ZrO2(-111) (monoclinic, hydroxylated, 2.3 terminal OH + 2.3 bridging OH + 2.3 H2O per nm²), surface Zr atom (bonded to 6 O; 2.1 Å below the surface's top heavy atom; one of 3 alike)
functional: r²SCAN ΔSCF on r²SCAN+rVV10 geometries
remark: its lab check passed, but had no case like this; less sure for a transition metal in a compound
Zr 3d5/2 CLS relative to the substrate component: 0.22 eV
initial-state Zr 3d5/2 chemical shift referenced to the substrate signal: 0.10 eV
core-hole screening contribution to the Zr 3d5/2 BE shift relative to the substrate signal: 0.12 eV

α-cristobalite SiO2(101) slab with single (Q3) silanols at a coverage of 4.9 nm⁻², Zr atom (in Cl3H2HfO3Zr; bonded to 3 O, and to 2 O of the surface) of the adsorbed product of the step Zr-O-H* + HfCl4 → Zr-O-HfCl3* + HCl (earlier: ZrCl4 binds at O-H and loses Cl as HCl, then H2O replaces the grafted group's Cl with OH, releasing HCl (three times)), coverage 0.61 × 10¹⁴ cm⁻²
functional: HSE06 ΔSCF on r²SCAN+rVV10 geometries
remark: not checked against measurements; the product may have lower forms; less sure for a transition metal in a compound
shift in Zr 3d5/2 core ionisation energy relative to zirconium attached to 4 Cl in ZrCl4 gas: -0.80 eV